When MgAg7Al4 (space group P-3m1) is calculated with DFT (r2SCAN), the mean Bader basin volume (Mg) is 5.6 Å³, the mean Bader basin volume (Ag) is 20.7 Å³ and the mean Bader basin volume (Al) is 12.1 Å³. We ran DFT (r2SCAN) on Zr2GeC MAX phase and found that its plasma frequency is 4.66 eV, its rms Fermi velocity is 5.80 ×10⁵ m/s, its resistivity times mean free path is 14.4 ×10⁻¹⁶ Ω m², its lowest plasma frequency is 4.25 eV, its highest plasma frequency is 4.85 eV and its resistivity times mean free path along best axis is 14.0 ×10⁻¹⁶ Ω m². We ran DFT (r2SCAN) on NbCu3Zn2 (space group #123) and found that its interband ε2 (0.5 eV) is 128, its interband ε2 (0.75 eV) is 62, its interband ε2 (1 eV) is 27, its interband ε2 (1.25 eV) is 15, its interband ε2 (1.5 eV) is 9.7 and its interband ε2 (2 eV) is 6.5. We ran hybrid DFT (HSE06) on Ni2RhCu (space group #8) and found that its calculated band gap is 0.00 eV.